DFT results

* tetragonal Cu1 La1 O1 P1 [P4/nmm]: r²SCAN CIE L* 59, CIE 1976 a* coordinate -4, b* (CIELAB color) 3, CIELAB chroma 5